Crystal & Symmetry & Method & Average volume per atom [A^3/atom] \\
\hline
TiVMo$_{2}$N$_{4}$ & #187 & DFT (PBEsol) & 9 \\
Cs2Ru4AsP3 & Amm2 & r2SCAN meta-GGA & 23 \\
Fe$_{6}$Co$_{6}$NiPt & #38 & DFT (PBEsol) & 11 \\
YTa2Ge2 & I4/mmm & r2SCAN meta-GGA & 19 \\